La$_{2}$Al$_{7}$ [P-3m1, No. 164]
functional: r2SCAN
bulk modulus B: 73 GPa

C$_{18}$H$_{13}$NO$_{2}$ [P-1, No. 2]
functional: r2SCAN+rVV10
energy separation between the two highest valence bands: 0.30 eV

Ba4SrAl5Ge [P-6m2]
functional: r2SCAN
reflectivity for light of wavelength 450 nm: 47 %
reflectivity for light of wavelength 550 nm: 52 %
reflectivity for light of wavelength 633 nm: 53 %
reflectivity for light of wavelength 650 nm: 53 %

CeYBr$_{5}$ [P2$_{1}$/m, No. 11]
functional: r2SCAN+rVV10
electron effective mass along [010]: 4.1 m₀

Ba$_{8}$IrAg$_{2}$ [C2/m, No. 12]
functional: r2SCAN+rVV10
total spin magnetization with SOC: 0.93 μB per formula unit

YIrGa$_{4}$ [Cmcm, No. 63]
functional: r2SCAN
ε$_{2}$^inter(3 eV): 17
ε$_{2}$^inter(5 eV): 7.6

RbPoO$_{2}$(OH) [P-1, No. 2]
functional: HSE06
calculated minimum direct band gap: 4.79 eV
calculated SOC-corrected band gap: 4.06 eV
calculated lowest direct energy gap with spin–orbit effects: 4.43 eV

La$_{2}$PdZn$_{7}$ [P-4m2, No. 115]
functional: r2SCAN
average Bader charge of La: 1.52 e
average Bader charge of Pd: -0.86 e
average Bader charge of Zn: -0.31 e